- Y2O2(O2) [C2/m]: AMSET without the carriers' screening of phonons (r²SCAN's bands fitted to HSE06's, with spin-orbit coupling) hole mobility at 600 K (AMSET) 1 cm² V⁻¹ s⁻¹, p-type PF_max (AMSET, 600 K) 3.6 μW/(cm K²), Seebeck coefficient calculated with AMSET at 600 K and a hole concentration of 10¹⁹ cm⁻³ 557 μV K⁻¹, peak p-type ZT at 600 K with an assumed lattice thermal conductivity 0.20, μh (AMSET, 600 K, second-best axis) 1 cm² V⁻¹ s⁻¹, Fröhlich scattering rate for holes in the pristine material at 600 K 604.2 per ps
- Cu2HgSiS4 [Pmn21]: AMSET without the carriers' screening of phonons (r²SCAN's bands fitted to HSE06's, with spin-orbit coupling) hole mobility at 600 K (AMSET) 5 cm² V⁻¹ s⁻¹, p-type PF_max (AMSET, 600 K) 10.5 μW/(cm K²), Seebeck coefficient calculated with AMSET at 600 K and a hole concentration of 10¹⁹ cm⁻³ 474 μV K⁻¹, peak p-type ZT at 600 K with an assumed lattice thermal conductivity 0.41, μh (AMSET, 600 K, second-best axis) 4 cm² V⁻¹ s⁻¹, Fröhlich scattering rate for holes in the pristine material at 600 K 250.3 per ps